Computed values

| Crystal | Case | Functional | Remark | ΔQ (+1/0) [amu^½ Å] | Largest single-atom relaxation between charge states +1 and 0 [Å] |
|---|---|---|---|---|---|
| baddeleyite-type HfO2 | C-H pair (C_O–H_i), on the O site with 3 Hf neighbours at a mean 2.08 Å, net spin 0 μB at charge +1 and 1 μB at charge 0 | DD-r2SCAN | it has rearranged away from the named sites; one charge is never the lowest (negative U) | 5.79 | 0.78 |